Calculations on GaAl2In3N5Sb in Cm, no. 8 with r²SCAN yield a mean distance from the Sb site to its 4 nearest neighbours of 2.995 Å.
With HSE, we obtain for SrTa2Sb2O11 in Cm a mean distance from the Sb site to its 4 nearest neighbours of 1.878 Å.
Calculations on Sb2B2PAs3 in Cm, no. 8 with r²SCAN yield a mean distance from the Sb site to its 4 nearest neighbours of 2.952 Å.
Calculations on Al2Ga3N3Sb2 in Cm, no. 8 with r²SCAN yield a mean distance from the Sb site to its 4 nearest neighbours of 2.776 Å.